CsLiHfS$_{3}$ [#63]
functional: r²SCAN
density-of-states mass of conduction electrons: 1.7 m_0
CB effective density of states at room temperature: 5.4e+19 cm^-3
energy offset of the second conduction band from the first: 0.94 eV
m$_{h}$*: 0.64 m_0
m*$_{DOS}$,h: 1.2 m_0
300 K effective density of valence-band states N$_{V}$: 3.1e+19 cm^-3

ZnNiScO$_{4}$ [#15]
functional: r2SCAN+U
density-of-states mass of conduction electrons: 2.3 m_0
CB effective density of states at room temperature: 9e+19 cm^-3
ΔE to next CB (same spin): 1.51 eV
m$_{h}$*: 1.9 m_0
m*$_{DOS}$,h: 2.6 m_0
300 K effective density of valence-band states N$_{V}$: 1e+20 cm^-3

NaTl(BH$_{4}$)$_{2}$ [#166]
functional: r²SCAN
density-of-states mass of conduction electrons: 1.7 m_0
CB effective density of states at room temperature: 5.4e+19 cm^-3
energy offset of the second conduction band from the first: 1.18 eV
m$_{h}$*: 0.91 m_0
m*$_{DOS}$,h: 0.89 m_0
300 K effective density of valence-band states N$_{V}$: 2.1e+19 cm^-3

PbSe [#139]
functional: r2SCAN+rVV10
density-of-states mass of conduction electrons: 1.2 m_0
CB effective density of states at room temperature: 3.1e+19 cm^-3
energy offset of the second conduction band from the first: 2.69 eV
m$_{h}$*: 0.25 m_0
m*$_{DOS}$,h: 0.74 m_0
300 K effective density of valence-band states N$_{V}$: 1.6e+19 cm^-3
lab value: PbSe (Fm-3m): hole mass = 0.34 m_e (weighted average)

Cs$_{3}$NbF$_{8}$ [#186]
functional: r²SCAN
density-of-states mass of conduction electrons: 45 m_0
CB effective density of states at room temperature: 7.6e+21 cm^-3
energy offset of the second conduction band from the first: 0.00 eV
m$_{h}$*: 14 m_0
m*$_{DOS}$,h: 14 m_0
300 K effective density of valence-band states N$_{V}$: 1.3e+21 cm^-3

BaCN$_{2}$ [#62]
functional: r²SCAN
density-of-states mass of conduction electrons: 0.72 m_0
CB effective density of states at room temperature: 1.5e+19 cm^-3
energy offset of the second conduction band from the first: 0.24 eV
m$_{h}$*: 1.6 m_0
m*$_{DOS}$,h: 4.4 m_0
300 K effective density of valence-band states N$_{V}$: 2.3e+20 cm^-3

double perovskite Gd$_{2}$ZnTiO$_{6}$
functional: r²SCAN
density-of-states mass of conduction electrons: 3.0 m_0
CB effective density of states at room temperature: 1.3e+20 cm^-3
ΔE to next CB (same spin): 0.04 eV
m$_{h}$*: 3.2 m_0
m*$_{DOS}$,h: 8.6 m_0
300 K effective density of valence-band states N$_{V}$: 6.4e+20 cm^-3

Rb3Li2GaMo4O16 [I-42d]
functional: r²SCAN
density-of-states mass of conduction electrons: 2.6 m_0
CB effective density of states at room temperature: 1e+20 cm^-3
energy offset of the second conduction band from the first: 0.09 eV
m$_{h}$*: 41 m_0
m*$_{DOS}$,h: 26 m_0
300 K effective density of valence-band states N$_{V}$: 3.3e+21 cm^-3

NaSr$_{3}$TaO$_{6}$ [#167]
functional: r²SCAN
density-of-states mass of conduction electrons: 2.6 m_0
CB effective density of states at room temperature: 1e+20 cm^-3
energy offset of the second conduction band from the first: 0.25 eV
m$_{h}$*: 4.1 m_0
m*$_{DOS}$,h: 8.5 m_0
300 K effective density of valence-band states N$_{V}$: 6.2e+20 cm^-3

Na$_{4}$PmTb$_{3}$S$_{8}$ [#166]
functional: r²SCAN
density-of-states mass of conduction electrons: 1.2 m_0
CB effective density of states at room temperature: 3.1e+19 cm^-3
energy offset of the second conduction band from the first: 0.00 eV
m$_{h}$*: 1.2 m_0
m*$_{DOS}$,h: 2.5 m_0
300 K effective density of valence-band states N$_{V}$: 1e+20 cm^-3

C18H14BrNO2 [P-1]
functional: r2SCAN+rVV10
density-of-states mass of conduction electrons: 6.9 m_0
CB effective density of states at room temperature: 4.5e+20 cm^-3
energy offset of the second conduction band from the first: 0.12 eV
m$_{h}$*: 10 m_0
m*$_{DOS}$,h: 8.2 m_0
300 K effective density of valence-band states N$_{V}$: 5.9e+20 cm^-3

Sr$_{2}$CdReO$_{6}$ [#12]
functional: r²SCAN
density-of-states mass of conduction electrons: 2.6 m_0
CB effective density of states at room temperature: 1.1e+20 cm^-3
ΔE to next CB (same spin): 0.22 eV
m$_{h}$*: 5.2 m_0
m*$_{DOS}$,h: 10 m_0
300 K effective density of valence-band states N$_{V}$: 8e+20 cm^-3

KTl$_{2}$MgF$_{5}$ [#71]
functional: r²SCAN
density-of-states mass of conduction electrons: 1.5 m_0
CB effective density of states at room temperature: 4.7e+19 cm^-3
energy offset of the second conduction band from the first: 0.06 eV
m$_{h}$*: 4.1 m_0
m*$_{DOS}$,h: 7.2 m_0
300 K effective density of valence-band states N$_{V}$: 4.8e+20 cm^-3

C14H18N4 [Pc]
functional: r2SCAN+rVV10
density-of-states mass of conduction electrons: 4.5 m_0
CB effective density of states at room temperature: 2.4e+20 cm^-3
energy offset of the second conduction band from the first: 0.06 eV
m$_{h}$*: 11 m_0
m*$_{DOS}$,h: 7.2 m_0
300 K effective density of valence-band states N$_{V}$: 4.8e+20 cm^-3

K2ZrTiO5 [Cmc21]
functional: r²SCAN
density-of-states mass of conduction electrons: 11 m_0
CB effective density of states at room temperature: 9.7e+20 cm^-3
energy offset of the second conduction band from the first: 0.00 eV
m$_{h}$*: 8.7 m_0
m*$_{DOS}$,h: 14 m_0
300 K effective density of valence-band states N$_{V}$: 1.3e+21 cm^-3

Ca$_{4}$Sb$_{6}$O$_{19}$ [#197]
functional: r²SCAN
density-of-states mass of conduction electrons: 0.40 m_0
CB effective density of states at room temperature: 6.4e+18 cm^-3
energy offset of the second conduction band from the first: 2.18 eV
m$_{h}$*: 3.5 m_0
m*$_{DOS}$,h: 2.9 m_0
300 K effective density of valence-band states N$_{V}$: 1.2e+20 cm^-3